{"compound": "AuAg9In2 intermetallic", "space_group": "#65", "system": "uniaxial [100] strain of -1.6%", "method": "DFT (PBEsol)", "remark": "doubtful", "energy relative to the unstrained cell [meV/atom]": 2.091}
{"compound": "indium gallium aluminum arsenide InGa2AlAs4", "space_group": "#160", "system": "uniaxial [0001] strain of -3%", "method": "PET-MAD-S 1.6 (machine-learned potential)", "energy relative to the unstrained cell [meV/atom]": 8.087, "uniaxial stress, positive in tension [GPa]": -3.581}
{"compound": "4H-SiC", "system": "uniaxial [0001] strain of -3%", "method": "PET-MAD-S 1.6+D3(BJ) (machine-learned potential)", "energy relative to the unstrained cell [meV/atom]": 15.02, "uniaxial stress, positive in tension [GPa]": -15.76}
{"compound": "indium aluminum nitride InAl2N3", "space_group": "#156", "system": "uniaxial [1-100] strain of -1%", "method": "PET-MAD-S 1.6+D3(BJ) (machine-learned potential)", "energy relative to the unstrained cell [meV/atom]": 0.971, "uniaxial stress, positive in tension [GPa]": -2.542}
{"compound": "Sc4RuZnGa2 intermetallic", "space_group": "#166", "system": "-2.25% strain along the [0001] axis, no transverse cell relaxation", "method": "PET-OMAD-S (machine-learned potential)", "energy relative to the unstrained cell [meV/atom]": 5.823, "uniaxial stress, positive in tension [GPa]": -4.894}
{"compound": "In2SbCl", "space_group": "#31", "system": "uniaxial [010] strain of -1%", "method": "DFT (PBEsol)", "energy relative to the unstrained cell [meV/atom]": 0.353, "uniaxial stress, positive in tension [GPa]": -0.396}
{"compound": "TiTaRe2 intermetallic", "space_group": "#47", "system": "ε_biax = +1% in the (010) plane", "method": "PET-OMAD-S (machine-learned potential)", "energy relative to the unstrained cell [meV/atom]": 3.039, "mean in-plane stress, positive in tension [GPa]": 3.173}
{"compound": "Cd2SSe", "space_group": "#115", "system": "+2% strain along the [100] axis, no transverse cell relaxation", "method": "DFT (PBE)", "energy relative to the unstrained cell [meV/atom]": 2.086, "uniaxial stress, positive in tension [GPa]": 1.466}
{"compound": "Ga3Al2As2Sb3", "space_group": "#44", "system": "[001]–[010] shear strain: +3.6%", "method": "DFT (PBEsol)", "energy relative to the unstrained cell [meV/atom]": 4.521, "shear stress [GPa]": 1.524}
{"compound": "indium tantalum vanadium oxide In2TaVO8", "space_group": "#38", "system": "uniaxial [010] strain of -2.4%", "method": "MACE-MPA-0 (machine-learned potential)", "energy relative to the unstrained cell [meV/atom]": 3.081, "uniaxial stress, positive in tension [GPa]": -2.682}
{"compound": "W7Mo", "space_group": "P-4m2", "system": "+3% uniaxial strain along [110], other dimensions held", "method": "GFN1-xTB (tight binding)", "energy relative to the unstrained cell [meV/atom]": 16.95, "uniaxial stress, positive in tension [GPa]": 9.579}
{"compound": "Hf2TiGeO8", "space_group": "#8", "system": "+1% equibiaxial strain in (001), other strain components zero", "method": "SevenNet-0 (machine-learned potential)", "energy relative to the unstrained cell [meV/atom]": 2.940, "mean in-plane stress, positive in tension [GPa]": 3.464}
{"compound": "Ru5Co intermetallic", "space_group": "#164", "system": "ε_biax = -3% in the (0001) plane", "method": "MACE-MPA-0 (machine-learned potential)", "energy relative to the unstrained cell [meV/atom]": 57.13, "mean in-plane stress, positive in tension [GPa]": -23.70}
{"compound": "rhombohedral Ba2BiTaO6", "system": "ε_biax = +1.6% in the (10-10) plane", "method": "PET-OMAD-S+D3(BJ) (machine-learned potential)", "remark": "doubtful: the cells may differ in a second way, such as a distortion that only some of them made, so their differences needn't come from the stated change", "energy relative to the unstrained cell [meV/atom]": 1.137, "mean in-plane stress, positive in tension [GPa]": 1.871}
{"compound": "Ag2ClBr", "space_group": "#166", "system": "ε_biax = -1.5% in the (0001) plane", "method": "revPBE+D3(BJ)", "energy relative to the unstrained cell [meV/atom]": 0.691, "mean in-plane stress, positive in tension [GPa]": -0.358}
{"compound": "potassium lanthanum ruthenium oxide KLaRu2O6", "space_group": "#123", "system": "[110]–[001] shear strain: +3.6%", "method": "MACE-MPA-0 (machine-learned potential)", "energy relative to the unstrained cell [meV/atom]": 3.170, "shear stress [GPa]": 2.207}